Calculated properties

Si3As4 (space group P-43m) | r²SCAN+rVV10 | net magnetic moment μ: 0.00 μB per atom
SrInBi (space group Pnma) | r²SCAN+rVV10 | net magnetic moment μ: 0.00 μB per atom